First-principles data

Calculations on substitutional Ga on the Ge site (site 3 of 3) in Sn3Ge3Se2Te4 [P1] (substituted fraction x = 1/6) with rVV10 yield a cell length a of 4.343 Å, a unit-cell edge length b of 7.450 Å, a lattice parameter c of 11.90 Å, a ⟨dNN⟩ (dopant site, 6-fold coordination) of 3.090 Å and a per-atom volume change ΔV/V0 of -0.908 %.

With HSE, we obtain for Pb2SnSSe2 [Imm2] a calculated band-gap energy of 0.33 eV.